La2MoO6 (space group I41/acd) / r²SCAN / mean La Bader volume: 18.5 Å^3 / mean Mo Bader volume: 9.9 Å^3 / mean O Bader volume: 14.7 Å^3
La4NiBi2 (space group I4/mmm) / r²SCAN+rVV10 / shear modulus μ: 23.2 GPa / Young modulus: 60.3 GPa / lateral contraction ratio ν: 0.30 / calculated density: 7.52 g cm⁻³ / incompressibility K: 48.9 GPa / Ranganathan–Ostoja-Starzewski anisotropy index: 0.26
tetragonal garnet calcium metagermanate / r²SCAN / ⟨q_Bader⟩(Ca): 1.61 e / ⟨q_Bader⟩(Ge): 2.46 e / ⟨q_Bader⟩(O): -1.36 e
tetragonal TiCoPdSn (space group I-4m2, tetragonal) / r²SCAN + SOC / Ti orbital magnetic moment (spin quantization axis along c): -0.006 Bohr magnetons / Co orbital magnetic moment (spin quantization axis along c): 0.057 Bohr magnetons / Pd orbital magnetic moment (spin quantization axis along c): 0.009 Bohr magnetons / Ti orbital moment for magnetization along the a axis: -0.006 Bohr magnetons / Co orbital moment for magnetization along the a axis: 0.054 Bohr magnetons / Pd orbital moment for magnetization along the a axis: 0.001 Bohr magnetons
trigonal CsYMgI6 (space group P312, trigonal) / r²SCAN+rVV10 / VB1–VB2 splitting: 0.00 eV
monoclinic RbPbVBr6 (space group C2, monoclinic) / r²SCAN+U+rVV10 shifted to the HSE06 gap / n (λ = 589 nm, E nearly ⊥ ab): 1.93 / refractive index along the b axis at 589 nm: 2.23 / refractive index n at 4° from [100] (λ = 589 nm): 2.24
Ta5CrRu4 (space group P4/mmm) / r²SCAN / absorptive part of the interband relative permittivity at 3 eV: 25 / absorptive part of the interband relative permittivity at 5 eV: 15
tetragonal HfTiZn (space group P4/mmm, tetragonal) / r²SCAN / mean Hf Bader volume: 20.3 Å^3 / mean Ti Bader volume: 13.2 Å^3 / mean Zn Bader volume: 19.9 Å^3